Calculated properties

crystal  space group  system  method  remark  result
chromium atom replacing molybdenum in a free-standing 2H-MoSe2 monolayer  -  -  dielectric-dependent range-separated hybrid r2SCAN  a charge is only barely stable; such values missed their lab check  (0/+1) defect level above the top of the valence band 0.11 eV; (0/+1) defect level below the bottom of the conduction band 2.32 eV; vacuum-aligned ε(+1/0) -5.87 eV
Si–H bond scission by F⁻(aq) in the silicon model cluster SiH(SiH3)2–H  -  no extra explicit waters, [etchant] = 1 mol/L, by an associative mechanism  ωB97M-V/C-PCM//B3LYP-D4  this method missed its lab check; no saddle was found, so a constrained structure stands in for it; with so few waters the separated reactants lie too high, so the etchant seems too reactive  ΔG of TS1 for Si-F bond formation at 25 °C with respect to the separate reactants 0.2 kJ/mol
amorphous In2O3  -  In atom (with a share of the trapped electrons; neighbours O at 2.08, 2.08, 2.19 and 2.25 Å; nearest metal In at 2.88 Å; 1.7 Å from the defect) at an O vacancy (charge 0; the missing O was bonded to 4 In; nearest metals In at 1.7 Å, In at 2.2 Å, In at 2.3 Å, In at 2.6 Å and In at 3.8 Å)  r²SCAN  such values missed their lab check, which had only other elements; a learned potential made the glass; it may ionize in a larger cell; includes a lasting rearrangement of the glass; the sign means little, as η is near 1  C_Q(¹¹⁵In) -179 MHz; quadrupolar asymmetry parameter ηQ 0.90
Zn on W's site in amorphous W50Si20N30  -  mean over sites  RPBE on r2SCAN geometries  not checked against measurements; a learned potential made the glass; only 2 sites gave a value; sites were chosen for an easy hop of the host's atom  barrier to jump into a neighbouring W vacancy 0.32 eV
Ni(acac)2 adsorbed on Ni/Si-terminated NiSi(111) precovered with 2.6 N(CH3)2 per nm²  -  1.54 nm² cell, acac: acetylacetonate  rev-vdW-DF2  the layer rearranges into a higher form than its reference, and a lower one may exist; an adsorbed state may be short-lived  q_Bader(ads) -1.71 e; ΔΦ (after minus before adsorption) -0.45 eV; highest harmonic wavenumber of the adsorbate 3097 cm^-1
a-SiO2 terminated by OSi(CH3)3 (2.1 nm⁻²) and OH (2.1 nm⁻²)  -  C atom (in C3H6O; bonded to 3 H and C; one of 2 alike) of reacted acetone (turned into C4H9O (with CH3 from the slab, on Si)), surface concentration Γ = 0.69 nm⁻²  HSE06 ΔSCF on r2SCAN+rVV10 geometries  not checked against measurements; one small patch, and a learned potential made the glass; the surface is metastable, as it has a lower form; other products may be lower  core-level C 1s binding-energy shift relative to C bonded to 3 H and C in gaseous acetone -1.73 eV
amorphous gallium-zinc oxide (5:1 Ga:Zn)  -  Zn atom (bonded to 4 O; 3.58 Å from the defect) at an O vacancy holding one H (charge +1; as H on metal; the missing O was bonded to 3 Ga; nearest metals Ga at 1.9 Å, Ga at 2.0 Å, Ga at 2.1 Å, Ga at 3.0 Å and Ga at 3.5 Å)  r²SCAN  such values missed their lab check; a learned potential made the glass  ⁶⁷Zn NQCC (C_Q) -26.7 MHz; quadrupolar asymmetry parameter ηQ 0.48
TiSi2  Cmcm  C49 structure, axes a < c < b, in tension along [001], other stresses relaxed  r²SCAN  -  volume strain εV in tension at ε = 1% 0.5 %; volume strain εV in tension at ε = 2.5% 1.3 %; volume strain εV in tension at ε = 5% 2.6 %; volume strain εV in tension at ε = 7.5% 4.1 %; volume strain εV in tension at ε = 10% 5.3 %; volume strain εV in tension at ε = 12.5% 6.7 %
a-In–Ga–Zn–O with cation ratio In:Ga:Zn = 1:2:1  -  O atom (bonded to 2 Ga and 1 Zn at 1.82 to 1.95 Å), non-defective cell, melt-quench realization 7  HSE06 on r2SCAN geometries  such values missed their lab check; a learned potential made the glass  ¹⁷O NMR quadrupolar coupling parameter C_Q -5.08 MHz
single silver adatom at a close-packed step of Nb(110)  -  -  transition-state theory on PBEsol  the same calculation in r2SCAN+rVV10 missed its lab check on barriers  hopping rate per path for step descent at 25 °C 1200 s⁻¹; hopping rate per path for step descent at 100 °C 79000 s⁻¹; hopping rate per path for step descent at 250 °C 8.9e+06 s⁻¹; hopping rate per path for step descent at 400 °C 1.2e+08 s⁻¹
polar orthorhombic (Pca21) ZrO2 with Ge on 3.12% of the cation sites and Sn on 3.12% of the cation sites  -  stress-free, one quasi-random Zr30GeSnO64 cell  LDA  not checked against measurements  a-axis length 5.222 Å; b-axis lattice parameter 5.006 Å; lattice constant c 5.027 Å
gaseous GeH2(C2H4)  -  name: (ethylene)dihydridogermanium  binary-encounter-Bethe (BEB) theory on G0W0 levels//ωB97X-D3(BJ)  not checked against measurements  total ionisation cross section σ_ion for 10 eV electrons 0.539 Å²; total ionisation cross section σ_ion for 12 eV electrons 1.34 Å²; total ionisation cross section σ_ion for 15 eV electrons 2.89 Å²; total ionisation cross section σ_ion for 20 eV electrons 5.40 Å²; total ionisation cross section σ_ion for 30 eV electrons 8.69 Å²; total ionisation cross section σ_ion for 50 eV electrons 10.7 Å²
gas-phase addition RuO4 + SiCl(CH3)3 → RuO3(Si(CH3)3(O))Cl  -  -  transition-state theory with Eckart tunneling on r2SCAN-D4//ωB97X-D3(BJ)  not checked against measurements; may be far slower at low pressure  log₁₀ of the rate coefficient in cm³ molecule⁻¹ s⁻¹ at 100 °C in the high-pressure limit -32.5; log₁₀ of the rate coefficient in cm³ molecule⁻¹ s⁻¹ at 200 °C in the high-pressure limit -28.6; log₁₀ of the rate coefficient in cm³ molecule⁻¹ s⁻¹ at 300 °C in the high-pressure limit -26.1; log₁₀ of the rate coefficient in cm³ molecule⁻¹ s⁻¹ at 400 °C in the high-pressure limit -24.3
BCl3 on (1×1)-H/Co(0001), H at fcc sites  -  undissociated, 1.19 molecules/nm²  vdW-DF2  not checked against measurements  electronic adsorption energy ΔE_ads, exothermic negative -0.35 eV
MFM capacitor at V = 0 (film: Pca21 ZrO2 (001), both electrodes: W (110))  -  8 cation planes thick, bcc W strained to fit the film, abrupt single-domain model, polarization counted from cubic fluorite, with 1/2 N added for each outermost cation at its top interface, polarized away from the top interface  LDA on r2SCAN+rVV10 geometries  the same calculation in HSE06 missed its lab check  φBn at the interface where P points from the electrode into the film 1.19 eV; electron Schottky barrier height with polarization pointing toward the interface 1.56 eV; hole barrier Φh at the interface with negative bound polarization charge 2.62 eV; Schottky barrier for holes ΦBp (P toward the contact) 2.26 eV
Fe (elemental iron)  No. 229  decohesion at a (100) layer of interstitial hydrogen atoms, H coverage 3.22 atoms nm⁻² or 1 per 4 primitive 1×1 cells, no net cell charge, cleavage through a 1.39 Å interlayer gap  r2SCAN on rescaled PBEsol geometries  not checked against measurements  Griffith work of fracture after relaxation (both fracture surfaces together) 4.63 J/m^2
bare MgO(100) surface  -  F atom (bonded to 5 Mg of the surface) of reacted hexafluorobutadiene (split into C4F5 (on Mg and O) and F (on Mg)), surface concentration Γ = 0.71 nm⁻²  r2SCAN on r2SCAN+rVV10 geometries  other products may be lower  Bader effective charge of fluorine in the ground state -0.93 e; q_Bader(F) with the core hole (hole charge included) -0.10 e; screening electrons gained by the adsorbate with the core hole (Bader count, which overstates charge transfer) 0.13
hydroxylated (-111) surface of monoclinic HfO2 with 2.3 terminal and 2.3 bridging OH groups per nm²  -  surface O atom (bonded to 3 Hf, and to Ti of the adsorbate; 1.2 Å below the adsorbate-free surface's top heavy atom) beside intact adsorbed Ti(OiPr)4, surface concentration Γ = 0.57 nm⁻²  HSE06 ΔSCF on r2SCAN+rVV10 geometries  its lab check passed, but had no case like this  O 1s core ionization energy (relative to the vacuum level of the surface with no adsorbate, calibrated using one experimental peak) 534.96 eV; XPS chemical shift of O 1s from the substrate component -0.24 eV
4H-carborundum  No. 186  rhenium-for-silicon substitution, 4H polytype, charge 0, spin 1/2, on the hexagonal site of Si, about Cs symmetry, nucleus: Si with 4 C at 1.86 to 1.89 Å, 3.11 Å from the atom with the most spin  r2SCAN on HSE06 geometries  a mean over unlike nuclei or directions  atomic spin population (Voronoi partitioning) 0.016 electrons
ScAl  No. 221  cobalt-for-scandium substitution  optB86b-vdW on r2SCAN geometries  not checked against measurements; may not be converged with the cell's size  heat of solution of cobalt (references: bulk Co and bulk Sc) 0.86 eV
Mo3Si (trimolybdenum silicide)  No. 223  rhodium-for-molybdenum substitution, chemical potentials bounded by the elemental phases or spontaneous vacancy formation, competing compounds not considered  r²SCAN  not checked against measurements  dissolution energy of Rh from bulk Rh (Mo-rich) 0.70 eV; dissolution energy of Rh from bulk Rh (Si-rich) 0.26 eV
elemental silicon-I  -  defect pair of a substitutional platinum impurity and a substitutional gallium impurity, charge 0, spin 1/2, about Cs symmetry, nucleus: Si with 4 Si at 2.35 to 2.36 Å, 5.88 Å from the atom with the most spin, mean of 2 alike  HSE06  the isotropic part lacks core polarization  A_iso(²⁹Si) -20.7 MHz; ²⁹Si anisotropic hyperfine parameter b (with A∥ = a + 2b) -3.91 MHz
silicon at a Σ5 (001) twist boundary in body-centered cubic tungsten  -  sitting substitutionally on W positions, solute excess counted as 1.0 solute atoms per nm²  r2SCAN + Landauer transport  this method missed its lab check on pure metals' clean boundaries; may not be converged  increase in resistance-area product over the clean boundary -0.21 fΩ m²; areal resistance 1.81 fΩ m²; mean electron reflection probability 61.5 %; conductance per area from the Landauer formula 0.3404 ×10¹⁵ S/m²
the aqueous equilibrium [Bi(H2PO4)(H2O)7]²⁺ + H2PO4⁻ ⇌ [Bi(H2PO4)2(H2O)4]⁺ + 3 H2O  -  ligand, in any protonation state: phosphate  r2SCAN-D4/SMD//B3LYP-D4 with 12 explicit outer waters  the same calculation in ωB97M-V/SMD missed its lab check; the method's mean absolute error on like measurements is 2.9 log units  base-10 logarithm of the binding constant K at 25 °C 1.5